Task: estimate the PET-OMat-S (machine-learned potential) result for rock salt strontium sulfide (P = 8 GPa).
Answer: average κ_L at 300 K 26.50 W/m·K and directionally averaged lattice thermal conductivity at 300 K without isotope scattering 26.98 W/m·K

Q: What does DFT-PBEsol give for K3AgCl4 (Pm-3m) (remark: doubtful)?
A: The hole eff. mass (directional harmonic avg.) is 0.956 m0.